DFT results

In2TeSe in R3m
functional: PET-OMat-S+D3(BJ) (machine-learned potential)
lowest q = 0 optical phonon frequency ν_opt (minus sign if imaginary): 35.73 cm⁻¹